compound	system	theory	remark	net potential-energy increase ΔE_p after 1.2 fs [eV]	net potential-energy increase ΔE_p after 7.1 fs [eV]	net potential-energy increase ΔE_p after 13 fs [eV]	net potential-energy increase ΔE_p after 19 fs [eV]	net potential-energy increase ΔE_p after 25.1 fs [eV]	net potential-energy increase ΔE_p after 31.4 fs [eV]
Br-terminated Si(100)-(2×1) (one Br per dimer atom)	one impact of a neutral 25 eV Ar atom, normally incident, offset 0.1 Å from the centre of the widest interatomic gap at the top, straight-line path 1.90 Å from one Si 1.2 Å below the top and 0.15 Å from a second Si 2.5 Å below the top, T_s = 0 K, depth positive into the host from its highest atom, negative above	r2SCAN molecular dynamics	one trajectory, not a mean	-0.04	0.01	0.35	1.27	2.33	2.32